Computed values

Zn3NaK4F12 (Im-3m, cubic) by r²SCAN -> imaginary part of the interband dielectric function at 0.5 eV 1.1, imaginary part of the interband dielectric function at 0.75 eV 0.23, imaginary part of the interband dielectric function at 1 eV 0.08, imaginary part of the interband dielectric function at 1.25 eV 0.28, imaginary part of the interband dielectric function at 1.5 eV 0.75, imaginary part of the interband dielectric function at 2 eV 0.15
BaPd3Sb (Imma) by r²SCAN -> unscreened Drude plasma energy 2.76 eV, minimum principal-axis bare plasma energy ħω_p,min 2.45 eV, lowest plasmon energy 10.76 eV, negative of the ratio of the real to the imaginary part of the permittivity at 633 nm 0.03, solar absorptance at zero transmittance 50 %, luminous transmittance of a 10 nm thick film 32 %